clean (10-10)-oriented AlN surface, surface N atom (bonded to H and 3 Al; level with the adsorbate-free surface's top heavy atom) beside reacted EtOH (split into C2H5O (on Al) and H (on N)), 1.08 nm⁻² coverage / r2SCAN on r2SCAN+rVV10 geometries (remark: other products may be lower) / ground-state QTAIM charge of N: -2.04 e / Q_Bader of N (final state, incl. core-hole charge): -1.60 e
β-Si3N4(0001) (6.0 NH2/nm², 6.0 NH/nm²), N atom (in C4H14N3Zr; bonded to 2 C and Zr; one of 2 alike) of the adsorbed product of the step N-Zr(NMe2)3* + NH3 → N-Zr(NH2)(NMe2)2* + HNMe2 (earlier: Zr(NMe2)4 binds at N-H and loses NMe2 as HNMe2), 0.67 nm⁻² coverage / r2SCAN on r2SCAN+rVV10 geometries (remark: the product may have lower forms) / ground-state QTAIM charge of N: -1.26 e / Q_Bader of N (final state, incl. core-hole charge): -1.19 e / adsorbate's uptake of Bader electrons in response to core ionisation (overstates the charge transfer): 0.17 / highest minus lowest initial-state N 1s core-level shift (CLS) among like atoms: 0.31 eV
hydroxylated monoclinic HfO2(-111), with 2.3 terminal OH and 2.3 bridging OH per nm², N atom (in C6H15HfN2; bonded to 2 C and Hf, and to Hf of the surface; N-C 1.47 to 1.49 Å, N-Hf 2.16 Å, N-surface Hf 2.49 Å) of the adsorbed product of the step O-Hf(NEtMe)3* → O-Hf(NEtMe)(NMeCHMe)* + HNEtMe (earlier: Hf(NEtMe)4 binds at O-H and loses NEtMe as HNEtMe), coverage 0.76 per nm² / r2SCAN on r2SCAN+rVV10 geometries (remark: the product may have lower forms) / ground-state QTAIM charge of N: -1.32 e / Q_Bader of N (final state, incl. core-hole charge): -1.22 e / adsorbate's uptake of Bader electrons in response to core ionisation (overstates the charge transfer): 0.23
Ru(0001) with a quarter monolayer of atomic oxygen adsorbed at hcp hollows in a (2×2) arrangement, N atom (in C3H9AlN; bonded to 3 C and Al) of reacted AlH3(NMe3) (split into C3H11AlN (on O and Ru) and H (on Ru)), 0.99 nm⁻² coverage / r2SCAN on r2SCAN+rVV10 geometries (remark: other products may be lower) / ground-state QTAIM charge of N: -1.28 e